DFT results

With PBEsol+D3(BJ), we obtain for CuTe₂I [P2₁/c] (+6.75% shear strain between [001] and [010]) (remark: doubtful) an average electron effective mass of 0.56 mₑ.